Q: What does PBE+D3(BJ) give for trigonal Pt3SSe5 (P3m1) (+1% biaxial strain in the (0001) plane)?
A: The electronic density of states near the Fermi level (within about 0.2 eV) is 0.226 states/eV per atom, the total energy per atom referenced to zero strain is 2.196 meV per atom and the half-trace of the in-plane stress tensor (compression negative) is 1.908 GPa.